Simulation summary

Calculations on CoFe$_{2}$Mn$_{6}$ in P2$_{1}$/m with r2SCAN yield a number of electrons in occupied 3d states per Mn atom of 5.7, an occupied Mn 3d band centre relative to E$_{F}$ of -2.96 eV, a number of electrons in occupied 3d states per Fe atom of 6.7, an occupied Fe 3d band centre relative to E$_{F}$ of -2.64 eV, a number of electrons in occupied 3d states per Co atom of 7.9 and an occupied Co 3d band centre relative to E$_{F}$ of -2.05 eV.